First-principles data

compound; space group; system; functional; remark; result
HZO; P2₁, No. 4; palladium dopant on a hafnium site, ordered alloy; DD-RSH-CAM; -; "Pd–O nearest-neighbour bond length for charge -4 2.05 angstrom; Pd off-site displacement, q = -4 1.17 angstrom"
rhombohedral PZT 50/50; R3m, No. 160; palladium dopant on a lead site, 3a site, CN = 9 (O), d_avg = 2.77 Å; HSE06; -; "Pd–O nearest-neighbour bond length for charge +2 1.99 angstrom; Pd off-site displacement, q = +2 1.95 angstrom; Pd–O nearest-neighbour bond length for charge +1 2.00 angstrom; Pd off-site displacement, q = +1 1.69 angstrom; Pd–O nearest-neighbour bond length for charge 0 2.01 angstrom; Pd off-site displacement, q = 0 1.50 angstrom"
LiNbO3-type lithium tantalate; -; palladium dopant on a tantalum site; r2SCAN; this charge state isn't settled; "Pd–O nearest-neighbour bond length for charge +3 1.91 angstrom; Pd off-site displacement, q = +3 0.25 angstrom"